Within HSE06, a neutral vacant C site (next to 1 Hf and 5 Ti) in ordered Hf0.5Ti1.5CSi (space group Pm) (32-atom host supercell) is found to have a density of states within about 0.4 eV of the Fermi level of 0.382 states/eV per atom. A neutral vacant Rh site in RuRh3 (space group Pm-3m) (32-atom host supercell) was studied in r2SCAN, where its density of states within about 0.4 eV of the Fermi level equals 1.242 states/eV per atom. Within rev-vdW-DF2, TiHfPt2Se8 (space group P2/m) is found to have a density of states within about 0.4 eV of the Fermi level of 0.340 states/eV per atom. Within rev-vdW-DF2, a neutral Au vacancy (next to 4 In and 4 Sn) in Au3In4Sn2 (space group I-4m2) (45-atom cell) is found to have a density of states within about 0.4 eV of the Fermi level of 0.386 states/eV per atom. Within PBEsol, MnFe3Co4Ni8 (space group Pmm2) is found to have a density of states within about 0.4 eV of the Fermi level of 0.963 states/eV per atom, a spin polarisation near the Fermi level of -23.75 % and a largest spin moment on one atom of 3.067 μB. I incorporated on the Te sublattice in CuGa2Te4 (space group P-42m) (substitution level 1/16) was studied in HSE06, where its density of states within about 0.4 eV of the Fermi level equals 0.370 states/eV per atom. Cu incorporated on the Pt sublattice in La2PtAuZn4 (space group Amm2) (substitution level 1/4) was studied in PBEsol, where its density of states within about 0.4 eV of the Fermi level equals 0.570 states/eV per atom. A neutral Ga-on-Cu antisite (site 2 of 2) in Cu6InGa (space group P-6m2) (24-atom cell) was studied in PBEsol, where its density of states within about 0.4 eV of the Fermi level equals 0.300 states/eV per atom. Within r2SCAN+SOC, ScPd14Zn (space group P4/mmm) is found to have a density of states within about 0.4 eV of the Fermi level of 1.026 states/eV per atom. A neutral vacant Au site in SrAuBi (space group F-43m) (24-atom host supercell) was studied in HSE06, where its density of states within about 0.4 eV of the Fermi level equals 0.158 states/eV per atom. Rh5NiAl6 (space group Immm) was studied in LDA (remark: doubtful: the average over energy may be far from the value at the Fermi level itself, and can even change the other way), where its density of states within about 0.4 eV of the Fermi level equals 0.405 states/eV per atom. Within r2SCAN+SOC, a neutral Pd vacancy (next to 3 Mg, 6 Pd, 4 Sc and 1 Sn) in MgSc2Pd4Sn (space group R-3m) (32-atom cell) is found to have a density of states within about 0.4 eV of the Fermi level of 0.448 states/eV per atom. Within HSE12s, a neutral interstitial O atom in WMo8 (space group I4/mmm) (27-atom host supercell) is found to have a density of states within about 0.4 eV of the Fermi level of 0.489 states/eV per atom. Within HSE12s, Mg2NiSi(10-10) (space group P6_3/mmc) (10.6-Å-thick slab) is found to have a density of states within about 0.4 eV of the Fermi level of 0.289 states/eV per atom. A neutral vacant Sr site (20-fold site) in SrPt3 (space group R-3m) (36-atom host supercell) was studied in r2SCAN, where its density of states within about 0.4 eV of the Fermi level equals 0.560 states/eV per atom. Neutral Fe on the Cu site in A-site-ordered perovskite SrFe4Cu3O12 (40-atom host supercell) was studied in r2SCAN (remark: doubtful), where its density of states within about 0.4 eV of the Fermi level equals 0.241 states/eV per atom, its spin polarisation near the Fermi level equals 20.53 %, its net spin moment of the cell equals 32.98 μB and its largest spin moment on one atom equals 3.894 μB. N incorporated on the C sublattice (next to 6 Ti) in Ti3TaGa2C2 (space group P3m1) (substitution level 1/8) was studied in r2SCAN, where its density of states within about 0.4 eV of the Fermi level equals 0.315 states/eV per atom. Cr incorporated on the Nb sublattice in NbCo2 (space group Fd-3m) (substitution level 1/8) was studied in HSE06, where its density of states within about 0.4 eV of the Fermi level equals 0.454 states/eV per atom, its spin polarisation near the Fermi level equals -0.57 % and its largest spin moment on one atom equals 3.721 μB. Within N12, Co8Al3Si5 (space group P1) is found to have a density of states within about 0.4 eV of the Fermi level of 0.649 states/eV per atom, a spin polarisation near the Fermi level of -22.02 % and a largest spin moment on one atom of 0.358 μB. Within r2SCAN+SOC, Hf3NbAl8 (space group R3m) is found to have a density of states within about 0.4 eV of the Fermi level of 0.391 states/eV per atom. Within rev-vdW-DF2, Sn5Te6 (space group C2/m) is found to have a density of states within about 0.4 eV of the Fermi level of 0.521 states/eV per atom. Within r2SCAN, a neutral vacant Ru site (6-fold site) in La8Ru3Pt2 (space group P-1) (26-atom host supercell) is found to have a density of states within about 0.4 eV of the Fermi level of 0.769 states/eV per atom. Within HSE12s, Ru2RhAl3 (space group P-3m1) is found to have a density of states within about 0.4 eV of the Fermi level of 0.283 states/eV per atom. Within PBEsol, As incorporated on the P sublattice in Mo5B2P (space group Fmmm) (substitution level 1/4) is found to have a density of states within about 0.4 eV of the Fermi level of 0.648 states/eV per atom. Within r2SCAN, Zr6VNiO2 (space group Amm2) is found to have a density of states within about 0.4 eV of the Fermi level of 0.662 states/eV per atom, a spin polarisation near the Fermi level of -13.93 %, a largest spin moment on one atom of 1.698 μB and an energy of mixing from Zr3NiO and Zr3VO in the Cmcm structure of 8.346 meV/atom. Mn incorporated on the Co sublattice in cobalt distannide (space group I4/mcm) (substitution level 1/8) was studied in r2SCAN (remark: doubtful), where its density of states within about 0.4 eV of the Fermi level equals 0.435 states/eV per atom, its spin polarisation near the Fermi level equals -5.44 %, its net spin moment of the cell equals 2.795 μB and its largest spin moment on one atom equals 3.478 μB. Within optB88-vdW, Ba2AgZn4Ge3 (space group P-4m2) is found to have a density of states within about 0.4 eV of the Fermi level of 0.346 states/eV per atom. Mo incorporated on the Al sublattice in D03 Cu3Al (substitution level 1/8) was studied in WC, where its density of states within about 0.4 eV of the Fermi level equals 0.400 states/eV per atom, its spin polarisation near the Fermi level equals -3.44 %, its net spin moment of the cell equals 1.788 μB and its largest spin moment on one atom equals 1.034 μB. Within PBEsol, Cu2CdSnSeTe3 (space group Cm) is found to have a density of states within about 0.4 eV of the Fermi level of 0.135 states/eV per atom. Within HSE06, La7Bi3N2 (space group I4/mmm) is found to have a density of states within about 0.4 eV of the Fermi level of 0.615 states/eV per atom. Within r2SCAN+rVV10, LuCoH3 (space group Cmcm) is found to have a density of states within about 0.4 eV of the Fermi level of 0.209 states/eV per atom. Within r2SCAN, a neutral vacant Ti site in TiW3 (space group Fm-3m) (32-atom host supercell) is found to have a density of states within about 0.4 eV of the Fermi level of 0.744 states/eV per atom.